According to GGA-PBE, L21 AuAgZn2 has an electronic density of states near the Fermi level (within about 0.2 eV) of 0.244 states/eV per atom, a Fermi-surface average of v_F of 14.12 10⁵ m/s, a ħω_p (directional average) of 8.955 eV and a (ρλ)_avg over directions of 8.696 10⁻¹⁶ Ω m².